{"formula": "melt-quenched amorphous Al0.59Si0.16Ba0.14Sc0.11O1.51", "xc": "DFT-r2SCAN", "remark": "a learned potential made the glass", "ε(0)": 8.89}
{"formula": "amorphous La30Y28Zr23Sr19 oxynitride with 29% N", "xc": "r2SCAN with HSE06's shift", "remark": "a learned potential made the glass", "calculated optical band gap (Tauc) [eV]": 3.25, "refractive index at a wavelength of 633 nm": 2.233}